DFT results

Ag₂Al (Pnma) / SG4 / DOS within ~0.4 eV of EF 0.253 states/eV per atom
Ir3Rh3Pt2Al8 (Fmm2), Fmm2 order with 43% unlike pairs / DFT (PBEsol) / DOS within ~0.4 eV of EF 0.270 states/eV per atom / relative energy vs. the Fmm2 ordering with 57% heteroatomic pairs -1.576 meV per atom
NbSn3S2Se6 (P2/m), -0.5% uniaxial strain along [001] / r2SCAN+rVV10 / DOS within ~0.4 eV of EF 0.223 states/eV per atom / strain-induced change in total energy 0.224 meV per atom / tension-positive uniaxial stress -0.545 GPa
Hf₄Zr₄Mo₃WIr₄ (P4̄3m), (001) in-plane biaxial strain of +3% / optB88-vdW / DOS within ~0.4 eV of EF 0.812 states/eV per atom
sigma-Ta₂Al, (110) biaxial strain, ε∥ = +3.6%, ε⊥ = 0 / N12 / DOS within ~0.4 eV of EF 0.696 states/eV per atom
Ni₄PdAgIn₆ (P2/m) / DFT (PBEsol) / DOS within ~0.4 eV of EF 0.482 states/eV per atom
TaW3Se8 (P-6m2) / MVS / DOS within ~0.4 eV of EF 0.182 states/eV per atom
Mn₆Fe₃Co₂Ni (Cm), (001) in-plane biaxial strain of +0.5% / DFT (PBEsol) / DOS within ~0.4 eV of EF 1.333 states/eV per atom / strain-induced change in total energy 0.890 meV per atom / ⟨σ∥⟩ (tension positive) 2.759 GPa
Ag5Te2Se (C2/c), -1.2% biaxial strain in the (001) plane / DFT (PBEsol) (remark: doubtful: the average over energy may be far from the value at the Fermi level itself, and can even change the other way) / DOS within ~0.4 eV of EF 0.331 states/eV per atom
Ag3Rh3Ir6Al4 (Cm) / DFT-LDA / DOS within ~0.4 eV of EF 0.859 states/eV per atom
Hf₂TaVCr₈ (P4̄m2) / HSE06 hybrid DFT / DOS within ~0.4 eV of EF 0.418 states/eV per atom
CoNi₄Ru₂Ge₄ (P3m1) / DFT-LDA / DOS within ~0.4 eV of EF 0.830 states/eV per atom
paramontroseite VO₂ (Pnma) / optB88-vdW / DOS within ~0.4 eV of EF 0.529 states/eV per atom / spin polarization near EF 87.59 % / largest on-site spin moment 1.021 μ_B
MnPb₄ (Fmmm) / r2SCAN meta-GGA (remark: not the ground state; doubtful: the average over energy may be far from the value at the Fermi level itself, and can even change the other way) / DOS within ~0.4 eV of EF 0.580 states/eV per atom
HfMo₂Si₃C₆ (P3m1) / r2SCAN meta-GGA (remark: doubtful: the average over energy may be far from the value at the Fermi level itself, and can even change the other way) / DOS within ~0.4 eV of EF 0.380 states/eV per atom
Ga₂AlN₂P (P6₃mc), uniaxially strained by -1.5% along [11̄00] / rev-vdW-DF2 / DOS within ~0.4 eV of EF 0.069 states/eV per atom / strain-induced change in total energy 1.479 meV per atom / tension-positive uniaxial stress -2.339 GPa